Computed values

Calculations on a surface Ti atom (bonded to 6 O; 1.5 Å below the adsorbate-free surface's top heavy atom) beside intact adsorbed EtCOOH on anatase TiO2(001) hydroxylated to 4.7 terminal OH groups/nm² (coverage 0.78 per nm²) with r²SCAN+rVV10 (remark: the real surface's full reconstruction is left out) yield a smallest bond length d(Ti–O) of 1.71 Å and a longest Ti–O bond of 2.58 Å.